DFT-PBEsol run on Sr2Nb2O7 (C2/m), (110) surface, 5.6 Å film finished: E_vac − E_CBM = 2.54 eV
DFT (LDA) run on ZrRhAs (zirconium rhodium arsenide) (#216), (110)-oriented surface, 4.3 Å film finished: E_vac − E_CBM = 3.91 eV
DFT-PBEsol run on CdSn4Se5 (I4/mmm), (100) surface, 8.4 Å film finished: E_vac − E_CBM = 4.09 eV
hybrid DFT (HSE06) run on Pb5SnSe6 (lead tin selenide) (#38), atomically thin sheet, 2 layers (remark: doubtful) finished: E_vac − E_CBM = 2.97 eV